Computed values

r2SCAN meta-GGA run on intermetallic Au2Zn (space group Immm) finished: mean Bader basin volume V_Bader of Au = 18.9 Å3, mean Bader basin volume V_Bader of Zn = 11.0 Å3
r2SCAN+rVV10 run on C15H13Cl4N3Zn (space group Imm2) finished: mean Bader basin volume V_Bader of N = 13.0 Å3, mean Bader basin volume V_Bader of H = 5.5 Å3, mean Bader basin volume V_Bader of Zn = 12.2 Å3, mean Bader basin volume V_Bader of C = 11.1 Å3, mean Bader basin volume V_Bader of Cl = 32.9 Å3
r2SCAN meta-GGA run on intermetallic IrZn3 (space group I4/mmm) finished: mean Bader basin volume V_Bader of Ir = 19.9 Å3, mean Bader basin volume V_Bader of Zn = 11.5 Å3
r2SCAN+rVV10 run on C16H17N3O2 (space group P-1) finished: mean Bader basin volume V_Bader of C = 9.6 Å3, mean Bader basin volume V_Bader of H = 5.7 Å3, mean Bader basin volume V_Bader of O = 17.4 Å3, mean Bader basin volume V_Bader of N = 15.5 Å3
r2SCAN+rVV10 run on C3H14F2N2O13S2U2 (space group P21) finished: mean Bader basin volume V_Bader of F = 13.6 Å3
r2SCAN meta-GGA run on LaGaF6 (lanthanum gallium fluoride) (space group R-3m) finished: mean Bader basin volume V_Bader of La = 17.4 Å3, mean Bader basin volume V_Bader of Ga = 6.3 Å3, mean Bader basin volume V_Bader of F = 12.1 Å3
r2SCAN meta-GGA run on BaSrZnN2 (space group I4mm) finished: mean Bader basin volume V_Bader of Ba = 25.7 Å3, mean Bader basin volume V_Bader of Sr = 19.7 Å3, mean Bader basin volume V_Bader of Zn = 20.5 Å3, mean Bader basin volume V_Bader of N = 19.2 Å3
r2SCAN meta-GGA run on intermetallic MgRh6Ga5 (space group Immm) finished: mean Bader basin volume V_Bader of Mg = 4.8 Å3, mean Bader basin volume V_Bader of Rh = 17.2 Å3, mean Bader basin volume V_Bader of Ga = 11.1 Å3